Computed values

r2SCAN run on Mg substituting for Ru at the Σ3 (112)[1-10] symmetric tilt grain boundary in CsCl-type RuAl, substituting on the most open Ru site, one solute atom per 0.87 nm² (remark: not checked against measurements; the host has moments that may be an artifact) finished: segregation energy from substitutional solution in the RuAl bulk (negative when the solute is bound) = -0.33 eV